Simulation summary

| Crystal | Symmetry | Case | Functional | Remark | Result | lab value |
|---|---|---|---|---|---|---|
| HfSn2GeO8 | P2/m | - | DFT-PBEsol | - | formation energy from the elements -2.21 eV/atom | - |
| TiGeO4 | Cmmm | neutral O vacancy (next to 2 Ge and 1 Ti), 24-atom cell | DFT-HSE06 | - | calculated largest gap near E_F 1.157 eV; calculated energy gap between occupied and unoccupied states 1.157 eV | - |
| SnSi3C2Ge2 | No. 160 | - | DFT-PBEsol | - | DOS near E_F (about ±0.4 eV) 0.140 states/eV per atom | - |
| SnSiS4 | P-4m2 | neutral Si vacancy, 24-atom cell | PBE+D3(BJ) | - | average nearest-neighbor outward relaxation at the defect site -0.340 angstrom; maximum displacement of a host atom from its unrelaxed position 0.477 angstrom | - |
| BiSbSe2Te | No. 12 | nanosheet, 1-layer slab | PBE+D3(BJ) | - | formation energy from the elements -0.18 eV/atom | - |
| gallium monophosphide (110) | - | film 9.6 angstroms in thickness | MS2 | doubtful: it includes the strain energy of another functional's geometry | surface energy γ 0.89 J m⁻² | surface energy = 1.9 J/m² (zinc-blende, (110) face) |
| Ga3Sn | Cm | (010) surface, 10.5 Å film | DFT-PBE | - | calculated VBM–CBM gap 0.00 eV | - |
| InGaAlAs3 (11-20) | No. 156 | film 6.2 angstroms in thickness | DFT-PBE | - | ionisation energy 5.04 eV | - |